First-principles data

α-cristobalite SiO2(101) with 4.9 single Si-OH groups per nm², reaction O-H* + SiMe2(NMe2)2 → O-SiMe2(NMe2)* + HNMe2 (first ligand exchange), 1.63 nm² simulation cell | ωB97M-V//r²SCAN+rVV10 (remark: not checked against measurements) | adsorption energy before reaction, E(adsorbed) − E(separated) -0.97 eV | reaction energy ΔE, separated reactants → separated products -1.00 eV | E_rxn at the most stable site found (separated products vs. separated reactants) -1.28 eV
Si(111), with one H on each top Si atom, etch step (*Si)SiHCl2 + H2O(g) → *SiH + SiHCl2(OH)(g) (H2O breaking the last Si-Si back bond), 1.15 nm² cell | rev-vdW-DF2//r²SCAN+rVV10 (remark: not checked against measurements) | E_ads = E(surface + reactant) − E(surface) − E(reactant) -0.20 eV | overall reaction energy (isolated reactants to isolated products) -0.59 eV | ΔE (separated reactants → adsorbed products) -0.79 eV | desorption energy E_des of the volatile product 0.20 eV